Computed values

TPSS predicts that hexagonal Co3Ni (space group P-6m2, no. 187) (pressure: 8 GPa) has a density of states within about 0.2 eV of the Fermi energy of 0.872 states/eV per atom, a mean magnitude of the group velocity on the Fermi surface of 3.247 10⁵ m/s, a spin polarization near E_F of -68.40 % and a highest spin moment of any atom of 1.712 Bohr magnetons.

DFT-r2SCAN gives orthorhombic ScCuO3 (space group Pbcm, no. 57) a D_calc of 4.869 g cm⁻³, an average nearest-neighbor distance of 1.881 angstrom, an a-axis length of 3.467 angstrom, a cell length b of 12.01 angstrom, a c of 5.129 angstrom and an average of the 8 shortest interatomic distances from the Sc site of 2.261 angstrom.

As measured, NbRuSi (TiFeSi type, oI36, Ima2) has a band gap of 0 eV (a metal, no gap). SCAN predicts that hexagonal NbRuSi (space group P-62m, no. 189) has a computed VBM–CBM gap of 0.00 eV.

PET-MAD-S 1.6 (machine-learned potential) predicts that Sc2AuAl (space group P4/mmm) has an E_form of -0.67 eV atom⁻¹.